Simulation summary

Al2O3 in R-3c, corundum-type structure, in tension along [0001], other stresses relaxed / r2SCAN meta-GGA / volumetric strain at a tensile strain of 1%: 0.6 % / volumetric strain at a tensile strain of 2.5%: 1.6 % / volumetric strain at a tensile strain of 5%: 3.4 % / volumetric strain at a tensile strain of 7.5%: 5.2 % / volumetric strain at a tensile strain of 10%: 7.1 % / volumetric strain at a tensile strain of 12.5%: 9.0 %
Ga-Zn-O in the amorphous phase (Ga:Zn at. ratio 2:1), O atom (bonded to 3 Ga; 2.38 Å from the defect) at an O vacancy (charge +2; the missing O was bonded to 3 Ga; nearest metals Ga at 2.2 Å, Ga at 2.2 Å, Ga at 2.8 Å, Ga at 3.3 Å and Zn at 3.4 Å) / LAK on r2SCAN geometries (remark: such values missed their lab check; a learned potential made the glass; includes a lasting rearrangement of the glass) / ¹⁷O quadrupolar coupling constant C_Q: 5.16 MHz
hydroxylated β-Ga2O3(010) surface (5.8 terminal OH nm⁻², 5.8 bridging OH nm⁻²), reaction O-GaMe2* → O-Ga(CH2)* + CH4 (hydrogen transfer between ligands; following O-H* + GaMe3 → O-GaMe2* + CH4; the grafted Ga is bonded to one O and one OH of the surface), 1.37 nm² cell / transition-state theory on rev-vdW-DF2//r2SCAN+rVV10 (remark: not checked against measurements; a lower path may exist; other bonds change too) / common logarithm of the reaction rate constant over the barrier (s⁻¹) at T = 100 °C: -18.9 / common logarithm of the reaction rate constant over the barrier (s⁻¹) at T = 200 °C: -12.1 / common logarithm of the reaction rate constant over the barrier (s⁻¹) at T = 300 °C: -7.7 / common logarithm of the reaction rate constant over the barrier (s⁻¹) at T = 400 °C: -4.6
formation of [Zn(NO3)(H2O)5]⁺ from [Zn(H2O)6]²⁺ and NO3⁻ with release of H2O in aqueous solution, ligand, in any protonation state: nitrate / ωB97M-V/SMD//B3LYP-D4 with 12 explicit outer waters (remark: this method missed its lab check; the method's mean absolute error on like measurements is 1.8 log units) / log10 of the stability constant at 25 °C: 0.4 / ΔG°_rxn(25 °C): -2.2 kJ mol⁻¹